Relaxed structures from a DFT study of an ordered monolayer of the thiol C11H24OS (R-SH → RS* + ½ H2, R = 11-hydroxyundecyl) on bare NiAl(110)

They can include metastable forms, forms that only their symmetry keeps from distorting, and reference structures, such as a clean host or a free molecule. Many lattices were held, and may come from another functional. Learned potentials proposed many of the starting structures, and made any amorphous part.

A slab (8 Al, 11 C, 23 H, 8 Ni, 1 O and 1 S atoms), relaxed in rev-vdW-DF2 with the first 8 atoms held:
52
Lattice="-2.8575 4.0411 0 -2.8575 -4.0411 0 0 0 42" pbc="T T F"
Ni -2.857 -2.02 1
Al -4.286 0 1
Al -1.429 0 1
Ni -2.857 2.021 1
Al -1.429 -2.021 3.021
Ni -2.857 0 3.021
Ni 0 0 3.021
Al -1.429 2.021 3.021
Ni -2.872 -1.964 5.052
Al -1.429 0.047 5.056
Al -4.285 0.06 5.071
Ni -2.842 2.079 5.059
Al -1.431 -2.02 7.046
Ni -2.877 -3.978 7.113
Al -4.283 -1.9 7.096
Ni -2.838 0.07 7.118
S -1.421 0.215 8.89
H -4.357 -1.451 9.67
C -1.335 1.606 10.147
H -2.052 -2.201 10.183
H -2.186 1.408 10.822
C -2.863 -2.481 10.881
H -2.653 -3.515 11.211
H -3.141 -0.526 11.775
C -2.856 -1.547 12.094
H -3.604 2.958 12.103
H -3.634 -1.873 12.813
C -1.501 -1.497 12.798
H -4.023 1.513 13.028
H -1.92 0.335 13.873
H -5.17 -0.038 14.049
C -1.521 -0.677 14.088
C -3.005 3.493 14.745
H -2.232 -1.136 14.802
H -2.579 2.482 14.907
H -3.486 -2.839 15.925
H -3.846 0.903 16.003
C -0.176 0.202 16.077
C -4.508 0.362 16.706
H -4.049 -0.637 16.843
H -0.846 -0.326 16.783
H -2.126 -1.95 17.918
H -2.465 1.769 17.948
C -4.526 1.091 18.05
C -3.129 1.236 18.653
H -2.689 0.235 18.814
H -5.184 0.552 18.756
H -3.581 2.991 19.842
C -3.133 1.986 19.971
O -1.767 2.099 20.425
H -3.746 1.44 20.718
H -4.607 -1.36 21.206

A slab (8 Al, 11 C, 23 H, 8 Ni, 1 O and 1 S atoms), relaxed in rev-vdW-DF2 with the first 8 atoms held:
52
Lattice="-2.8575 4.0411 0 -2.8575 -4.0411 0 0 0 42" pbc="T T F"
Ni -2.857 -2.02 1
Al -4.286 0 1
Al -1.429 0 1
Ni -2.857 2.021 1
Al -1.429 -2.021 3.021
Ni -2.857 0 3.021
Ni 0 0 3.021
Al -1.429 2.021 3.021
Ni -2.886 -1.977 5.05
Al -4.313 0.054 5.038
Al -1.407 0.03 5.055
Ni -2.814 2.058 5.091
Ni -2.896 0.03 6.92
Ni -2.858 -4.022 7.114
Al -1.431 -1.997 7.059
Al -4.292 -1.926 7.249
S -0.954 0.689 9.063
H -2.19 -1.642 9.745
H -3.758 0.282 9.972
C -2.646 -2.519 10.238
C -4.445 0.577 10.786
H -3.296 -2.145 11.047
H -4.928 -0.35 11.146
H -3.199 2.16 11.56
H -1.855 0.062 11.777
C -3.668 1.23 11.932
C -2.598 0.335 12.55
H -4.377 1.545 12.721
H -3.06 -0.618 12.874
H -1.458 1.943 13.442
H -2.899 3.912 13.603
C -1.898 0.975 13.748
C -0.812 0.098 14.365
H -2.651 1.224 14.52
H -1.25 -0.879 14.646
H -2.561 -2.348 15.317
H -3.995 -0.358 15.484
C -3.008 -3.322 15.594
C -4.795 -0.167 16.226
H -0.926 0.954 16.347
H -2.373 2.884 16.46
H -2.243 -0.512 17.279
H -3.832 1.454 17.288
C -4.187 0.427 17.497
C -3.028 -0.4 18.049
H -3.377 -1.422 18.289
H -4.977 0.515 18.266
H -2.084 1.256 19.078
C -2.404 0.222 19.291
O -1.214 -0.46 19.727
H -1.466 -1.354 20.024
H -3.146 0.268 20.113

A slab (8 Al, 11 C, 23 H, 8 Ni, 1 O and 1 S atoms), relaxed in rev-vdW-DF2 with the first 8 atoms held:
52
Lattice="-2.8575 4.0411 0 -2.8575 -4.0411 0 0 0 42" pbc="T T F"
Ni -2.857 -2.02 1
Al -4.286 0 1
Al -1.429 0 1
Ni -2.857 2.021 1
Al -1.429 -2.021 3.021
Ni -2.857 0 3.021
Ni 0 0 3.021
Al -1.429 2.021 3.021
Ni -2.843 -2.081 5.051
Al -4.287 -0.066 5.073
Al -1.427 -0.053 5.055
Ni -2.872 1.956 5.061
Al -1.423 2.013 7.05
Ni -2.825 -0.067 7.11
Al -4.291 1.88 7.095
Ni -2.886 3.955 7.111
S -1.445 -0.266 8.908
H -2.631 -2.129 9.939
H -3.733 1.554 9.856
C -1.624 -1.714 10.106
H -5.241 -0.25 11.234
C -1.456 -1.201 11.529
H -2.055 -0.279 11.653
H -2.293 2.154 11.9
C -2.867 3.101 11.953
H -1.904 -1.945 12.216
H -3.636 0.417 13.23
H -0.46 0.618 13.378
C -2.799 3.679 13.368
C -4.245 -0.191 13.927
H -3.745 -1.178 13.978
H -3.382 3.032 14.053
H -1.871 -2.588 15.243
H -2.204 1.207 15.198
C -4.235 0.462 15.309
C -2.838 0.635 15.903
H -2.354 -0.357 16.003
H -4.859 -0.135 16.002
H -3.323 2.332 17.148
H -3.664 -1.998 17.159
C -2.85 1.336 17.261
C -1.461 1.508 17.875
H -0.999 0.511 18.018
H -3.494 0.775 17.963
H -2.268 -1.195 19.053
H -4.784 -0.777 19.054
C -4.347 -1.782 19.206
C -2.964 -1.613 19.81
H -2.142 1.731 19.925
H -2.557 -2.592 20.13
O -3.073 -0.72 20.934
H -2.244 -0.757 21.444

A slab (20 Al, 22 C, 46 H, 20 Ni, 2 O and 2 S atoms), relaxed in rev-vdW-DF2 with the first 20 atoms held:
112
Lattice="2.8575 8.0821 0 -5.7149 4.0411 0 0 0 42" pbc="T T F"
Ni -2.857 2.021 1
Ni 0 2.021 1
Al -4.286 4.041 1
Al -1.429 4.041 1
Al 1.429 4.041 1
Ni -2.857 6.062 1
Ni 0 6.062 1
Al -1.429 8.082 1
Al 1.429 8.082 1
Ni -2.858 10.103 1
Ni 0 0 3.021
Al -1.429 2.021 3.021
Ni -2.857 4.041 3.021
Ni 0 4.041 3.021
Al -4.286 6.062 3.021
Al -1.429 6.062 3.021
Al 1.429 6.062 3.021
Ni -2.857 8.082 3.021
Ni 0 8.082 3.021
Al -1.429 10.103 3.021
Ni -2.85 6.042 5.013
Al -1.417 8.061 4.997
Ni -0.005 10.087 5.042
Ni -0.007 2.005 5.083
Al -4.282 4.018 5.067
Al -1.444 4.024 5.102
Al 1.413 4.04 5.05
Ni 0.003 6.045 5.069
Al 1.446 8.075 5.071
Ni -2.872 10.093 5.094
Ni -2.759 8.047 6.925
Al -4.241 6.073 7.041
Ni -0.039 8.057 6.975
Ni -0.016 3.933 7.068
Ni -5.693 4.042 7.122
Al -1.439 6.03 7.144
Al -1.408 10.044 7.111
Al -1.451 1.96 7.165
Ni -2.87 3.996 7.158
Al 1.395 6.123 7.191
S -4.344 3.869 8.94
S 1.198 4.489 8.87
H -2.387 9.749 9.617
H -0.811 5.339 9.966
H 0.121 9.627 10.015
C -1.826 10.542 10.139
C 0.126 4.891 10.34
H -0.636 2.883 10.493
C -0.584 9.975 10.797
H 0.684 5.64 10.924
H -3.874 6.756 10.878
H -2.505 11.001 10.88
C -0.113 3.616 11.136
H -1.472 8.024 11.097
H -2.921 2.675 11.377
H 0.974 7.824 11.605
C -4.554 7.032 11.707
C -0.95 8.793 11.701
H 0.352 1.003 11.939
H -0.806 3.855 11.967
H -2.895 4.869 12.325
H -4.014 7.786 12.312
C 0.262 8.165 12.384
H -1.676 9.124 12.471
C -4.833 5.796 12.556
H -0.682 6.247 12.724
H 0.802 8.934 12.969
C -3.572 5.171 13.149
H 1.809 5.996 13.123
C -0.1 6.994 13.296
H 0.188 2.019 13.379
H -4.41 3.199 13.454
H -3.022 5.934 13.731
H -1.939 3.003 13.906
C 1.116 6.32 13.927
C -3.872 3.969 14.042
H -0.779 7.35 14.096
H 0.216 4.371 14.205
H 1.682 7.063 14.522
H -3.022 8.197 14.592
C -2.641 3.341 14.694
H -4.579 4.281 14.838
C 0.772 5.117 14.805
H -0.691 9.486 14.982
H -2.096 4.097 15.288
C -3.705 8.504 15.41
H -1.079 1.173 15.539
C -3.008 2.159 15.586
H 0.087 5.423 15.618
H -4.556 6.535 15.73
H -2.067 6.376 15.937
H -3.146 9.258 15.997
C -1.827 1.489 16.292
C -3.986 7.292 16.301
H 0.04 7.658 16.402
H -0.875 10.582 16.354
C -2.678 6.682 16.807
H -1.329 2.222 16.953
H 1.081 3.554 17.145
H 2.416 7.25 17.097
C 0.552 8.356 17.086
H -3.477 4.718 17.27
H -2.1 7.463 17.333
C -2.818 5.477 17.727
C 1.636 7.584 17.809
H -0.2 8.677 17.831
O -1.564 4.816 17.955
H -0.873 5.482 18.166
O 0.999 6.435 18.42
H 2.119 8.21 18.583
H -3.283 5.78 18.688
H 1.654 5.953 18.957

A slab (20 Al, 22 C, 46 H, 20 Ni, 2 O and 2 S atoms), relaxed in rev-vdW-DF2 with the first 20 atoms held:
112
Lattice="-8.5724 8.0821 0 -2.8575 -4.0411 0 0 0 42" pbc="T T F"
Ni -2.857 -2.02 1
Al -4.286 0 1
Al -1.429 0 1
Ni -8.572 2.021 1
Ni -5.715 2.021 1
Ni -2.858 2.021 1
Al -10.001 4.041 1
Al -7.144 4.041 1
Al -4.286 4.041 1
Ni -8.572 6.062 1
Al -4.286 -2.021 3.021
Al -1.429 -2.021 3.021
Ni -5.715 0 3.021
Ni -2.857 0 3.021
Ni 0 0 3.021
Al -7.144 2.021 3.021
Al -4.286 2.021 3.021
Ni -8.572 4.041 3.021
Ni -5.715 4.041 3.021
Al -7.144 6.062 3.021
Ni -2.83 -2.044 5.04
Al -7.175 4.005 5.028
Ni -8.604 6.024 5.049
Al -4.235 -0.001 5.054
Al -1.426 -0.015 5.071
Ni -8.582 1.961 5.062
Ni -5.71 1.996 5.105
Ni -2.833 2.034 5.051
Al -10.033 3.985 5.063
Al -4.284 4.021 5.092
Ni -5.569 0.008 7.032
Ni -5.922 3.948 7.024
Ni -8.611 3.969 6.998
Al -4.243 -1.991 7.058
Al -4.217 2.008 7.132
Al -10.006 5.945 7.116
Al -7.182 6.009 7.137
Ni -8.585 8.014 7.131
Ni -2.793 -0.012 7.157
Al -7.217 1.973 7.185
S -7.077 0.061 8.675
S -1.388 -0.302 8.944
H -8.062 5.48 9.612
H -1.997 -2.576 9.751
H -4.908 -1.408 9.882
C -1.391 -1.747 10.158
C -6.337 0.11 10.399
H -5.639 0.966 10.384
C -8.561 5.879 10.518
C -5.636 -1.203 10.691
H -3.514 2.01 10.657
H -7.96 6.743 10.855
H -1.917 -1.33 11.034
H -6.765 3.764 10.965
H -7.166 0.32 11.094
H -9.215 3.96 11.264
H -3.722 -2.936 11.462
C -8.563 4.79 11.593
C -7.165 4.24 11.883
C -4.901 -1.218 12.034
H -4.091 -0.464 12.011
H -6.486 5.086 12.115
C -4.316 -2.599 12.332
H -2.291 0.716 12.424
H -5.287 2.248 12.514
H -9.005 5.187 12.528
H -7.787 2.38 12.798
H -5.583 -0.917 12.852
C -7.139 3.244 13.044
H -10.915 3.676 12.976
C -5.738 2.744 13.396
H -2.611 -1.952 13.49
C -3.457 -2.661 13.591
H -5.092 3.616 13.619
C -0.056 -0.021 13.859
H -7.589 3.718 13.938
H -0.904 -0.725 13.962
H -3.821 0.852 14.097
H -6.321 0.891 14.353
H -4.043 -2.315 14.464
H -6.748 6.144 14.477
C -5.709 1.784 14.587
C -4.296 1.344 14.967
H -9.729 4.592 14.98
C -10.602 3.922 15.1
H -3.687 2.242 15.188
C -7.268 6.539 15.373
H -6.188 2.267 15.459
H -8.151 5.894 15.536
H -2.376 -0.532 15.563
H -5.366 4.603 15.93
H -4.885 -0.477 15.987
H -11.158 4.288 15.983
C -4.236 0.402 16.172
H -8.322 3.041 16.431
C -2.807 -0.059 16.462
C -9.2 2.385 16.583
H -2.176 0.82 16.693
C -5.872 4.994 16.832
H -6.745 4.341 17.016
H -4.652 0.922 17.054
H -3.268 -1.966 17.374
H -9.729 2.769 17.477
C -2.704 -1.044 17.611
O -1.308 -1.353 17.813
H -6.876 1.446 17.839
C -7.783 0.835 18.01
O -4.573 3.484 18.162
H -9.817 5.927 18.363
H -3.138 -0.608 18.534
H -3.88 3.416 18.843
H -8.276 1.209 18.931

A slab (20 Al, 22 C, 46 H, 20 Ni, 2 O and 2 S atoms), relaxed in rev-vdW-DF2 with the first 20 atoms held:
112
Lattice="-8.5724 8.0821 0 -2.8575 -4.0411 0 0 0 42" pbc="T T F"
Ni -2.857 -2.02 1
Al -4.286 0 1
Al -1.429 0 1
Ni -8.572 2.021 1
Ni -5.715 2.021 1
Ni -2.858 2.021 1
Al -10.001 4.041 1
Al -7.144 4.041 1
Al -4.286 4.041 1
Ni -8.572 6.062 1
Al -4.286 -2.021 3.021
Al -1.429 -2.021 3.021
Ni -5.715 0 3.021
Ni -2.857 0 3.021
Ni 0 0 3.021
Al -7.144 2.021 3.021
Al -4.286 2.021 3.021
Ni -8.572 4.041 3.021
Ni -5.715 4.041 3.021
Al -7.144 6.062 3.021
Al -1.453 -0.05 5.02
Ni -8.541 2.045 5.047
Ni -5.715 2 5.022
Al -7.103 4.036 5.029
Ni -2.901 -2.088 5.072
Al -4.328 -0.042 5.057
Ni -2.864 1.977 5.084
Al -9.991 4.029 5.098
Al -4.269 4.024 5.071
Ni -8.555 6.038 5.119
Ni -2.895 -0.039 6.944
Ni -5.681 4.039 7.001
Al -1.5 -2.043 7.127
Ni -5.73 -0.058 7.136
Ni -0.206 -0.072 7.051
Al -4.349 1.972 7.098
Ni -8.336 4.073 7.061
Al -7.045 6.061 7.13
Al -4.299 -2.08 7.239
Al -7.089 1.993 7.171
S -9.975 4.001 8.559
S -5.493 -1.266 9.112
H -5.701 1.677 9.829
H -3.733 0.185 9.95
C -4.701 -0.153 10.358
H -9.278 2.604 10.365
C -9.89 3.523 10.356
H -1.623 -1.621 10.551
H -8.07 7.317 10.622
C -5.607 1.016 10.711
H -6.628 0.645 10.929
H -8.308 4.888 10.886
H -4.518 -0.797 11.237
H -5.982 3.698 11.295
C -9.308 4.597 11.258
C -1.618 -2.249 11.465
H -2.668 -2.568 11.614
H -4.046 2.149 11.686
C -5.083 1.826 11.896
H -1.931 0.488 12.023
C -5.947 3.05 12.194
H -9.132 4.12 12.242
H -6.991 2.726 12.376
H -8.659 6.904 12.575
C -1.16 -1.431 12.677
H -5.031 1.183 12.797
C -1.955 -0.151 12.93
H -6.351 5.736 12.851
H -3.02 -0.405 13.09
H -7.259 0.133 13.21
C -5.444 3.849 13.396
H -5.107 -1.481 13.556
H -9.789 6.01 13.579
C -6.299 5.068 13.735
H -7.342 4.747 13.928
H -3.233 -3.13 13.96
C -1.434 0.637 14.134
H -5.393 3.183 14.279
C -2.239 1.898 14.446
H -9.537 3.701 14.395
H -3.296 1.622 14.624
H -7.594 2.133 14.743
C -8.636 1.813 14.939
H -1.432 -0.016 15.029
H -5.429 0.53 15.079
C -9.487 3.034 15.278
H -3.511 -1.074 15.471
H -7.674 6.761 15.468
C -4.563 -1.367 15.651
H -5.726 5.184 15.82
H -9.835 5.721 15.857
C -5.387 -0.121 15.975
H -6.431 -0.417 16.188
H -7.92 4.134 16.288
H -4.54 -2.032 16.536
H -5.737 2.554 16.53
C -8.969 3.834 16.474
C -9.815 5.075 16.755
H -3.797 0.987 16.961
H -10.864 4.788 16.952
C -4.84 0.683 17.156
C -5.682 1.921 17.433
H -8.94 3.183 17.37
H -6.716 1.628 17.696
H -8.23 6.163 17.747
C -9.292 5.899 17.917
O -1.526 -0.993 18.015
H -4.821 0.041 18.058
O -5.127 2.781 18.45
H -1.17 -0.43 18.726
H -9.344 5.314 18.858
H -5.104 2.278 19.284
